Formula  Space group  Method  Average Bader volume of Ca [Å^3]  Average Bader volume of Pd [Å^3]  Average Bader volume of Au [Å^3]
Ca₂Pd₂Au  Immm  r²SCAN  14.1  25.4  28.7